Calculated properties

- C2SiZr (space group R3m): vdW-DF calculated band gap 1.03 eV
- Li4Nb3Ti (space group Im-3m), (111) biaxial strain, ε∥ = -3%, ε⊥ = 0: DFT-PBEsol (remark: without LO-TO splitting) highest zone-center phonon 524 cm-1
- Co2HfPdSi4 (space group Pm): SevenNet-0 (machine-learned potential) volume 13.9 Å³/atom
- AlN2Sc (space group P3m1): GW (G0W0 from PBE) calculated band gap 3.93 eV